First-principles data

formula	case	functional	remark	result
gas-phase reaction AlH2(NCO) → AlH2 + NCO	-	ωB97M-V//PBE0-D3(BJ)	not checked against measurements	BDE at 298 K 524.5 kJ mol⁻¹; reaction free energy at 298 K and 1 bar 479 kJ mol⁻¹; reaction free energy at 500 K and 1 bar 447 kJ mol⁻¹; reaction free energy at 700 K and 1 bar 415 kJ mol⁻¹
Fe on In's site with added H near the interface of amorphous Al2O3 on bixbyite In2O3(001)	3.7 Å into the bixbyite In2O3 from interface 1	HSE06	one site in one model	integrated spin density in charge state +1 5 μB; highest Hirshfeld atomic spin density, on Fe, q = +1 4.23 μB
amorphous In-Ga-Zn oxide (In:Ga:Zn = 1:3:2)	Ga atom (bonded to 4 O; 3.75 Å from the defect) at an O vacancy holding one H (charge +1; as H on metal; the missing O was bonded to 2 In, 1 Ga and 1 Zn; nearest metals Ga at 1.7 Å, In at 2.1 Å, In at 2.6 Å, Zn at 2.6 Å and Ga at 3.7 Å)	HSE06 on r²SCAN geometries	such values missed their lab check; a learned potential made the glass	⁷¹Ga C_Q -17.6 MHz
Mg-doped polar orthorhombic Hf₀.₅Zr₀.₅O₂ (Pca2₁) with Mg on 3.12% of cation sites and charge-compensating vacancies on 1.56% of O sites	ε_biax = -1%, (001) film, one Zr₁₆Hf₁₅MgO₆₃ SQS, monodomain, axes: 1 long, 3 along P (P = 0 in fluorite)	r²SCAN+rVV10	not checked against measurements	piezoelectric strain coefficient d33,f of a clamped thin film, normal to the film plane -2.47 pm/V